Computed values

| formula | symmetry | functional | remark | energy of mixing from Ti3Ni2Al and Ti3Ag2Al in the P4/mmm structure [meV/atom] |
|---|---|---|---|---|
| tetragonal AlAgNiTi3 | I4/mmm, No. 139 | HSEsol | doubtful: it includes the strain energy of another functional's geometry | 93.69 |